{"compound": "largely disordered HfIr–a-HfSiO4 interface, with 7 interfacial O atoms per nm²", "method": "r2SCAN with HSE06 band edges", "remark": "a learned potential made the glass; doubtful", "Schottky barrier to the valence band [eV]": 4.653}
{"compound": "Bi2Se3 monolayer contacted by Hf(0001)", "method": "r2SCAN+rVV10 with HSE06 band edges", "remark": "the sheet didn't stay whole; this method failed a lab check: a barrier's change between two contacts, against spectra", "Schottky barrier to the valence band [eV]": 1.62}
{"compound": "crystalline AuW on amorphous Al2O3 with 4.5 O/nm² between them", "method": "r2SCAN with HSE06 band edges", "remark": "a learned potential made the glass; doubtful", "Schottky barrier to the valence band [eV]": 3.482}
{"compound": "Co3Ti–a-ZrO2 interface", "method": "r2SCAN with HSE06 band edges", "remark": "a learned potential made the glass; doubtful", "Schottky barrier to the valence band [eV]": 3.819}
{"compound": "monolayer BiOBr on Pt3Sn(111)", "method": "r2SCAN+rVV10 with HSE06 band edges", "remark": "this method failed a lab check: a barrier's change between two contacts, against spectra", "Schottky barrier to the valence band [eV]": 3.009}
{"compound": "crystalline OsW–a-Al2O3 interface, with 4.5 interfacial O atoms per nm²", "method": "r2SCAN with HSE06 band edges", "remark": "a learned potential made the glass; doubtful", "Schottky barrier to the valence band [eV]": 3.684}
{"compound": "BaCr on amorphous Al2O3", "method": "r2SCAN with HSE06 band edges", "remark": "a learned potential made the glass; doubtful", "Schottky barrier to the valence band [eV]": 5.006}
{"compound": "Pd3Cu on amorphous ZrO2", "method": "r2SCAN with HSE06 band edges", "remark": "a learned potential made the glass; doubtful", "Schottky barrier to the valence band [eV]": 3.098}